compound	space group	case	functional	IP [eV]
CaSiN2	I-42d, no. 122	(110) face, 5.5 Å thick film	MS1	4.16